{"compound": "orthorhombic Ra2Zn4AsP3", "space_group": "Amm2, No. 38", "method": "DFT-r2SCAN", "remark": "doubtful: the gap is so narrow that the bands may be inverted", "hole mass (harmonic mean over directions) [m_e]": 0.279}
{"compound": "tetragonal Al2SiS", "space_group": "I-42d, No. 122", "method": "DFT-PBEsol", "hole mass (harmonic mean over directions) [m_e]": 0.582, "shear modulus (Hill average) [GPa]": 33.14, "Young's modulus (Hill average) [GPa]": 85.69, "elastic constant C11 [GPa]": 95.56, "elastic constant C12 [GPa]": 58.32}